First-principles data

formula	symmetry	system	functional	result
KRbLaYTe$_4$	P2/m	-	DFT-HSE06	lattice constant a 7.986 Å; lattice constant b 4.611 Å; lattice constant c 8.803 Å; density 4.638 g/cm³; mean distance to the nearest neighbour 3.263 Å; β of the conventional cell 107.6 °
Ca$_2$MoO$_5$	C2	at p = 6 GPa	DFT-HSE06	lattice constant a 10.20 Å; lattice constant b 4.221 Å; lattice constant c 6.346 Å; density 3.769 g/cm³; mean distance to the nearest neighbour 1.924 Å; shortest distance from Ca to its first shell of neighbours 2.216 Å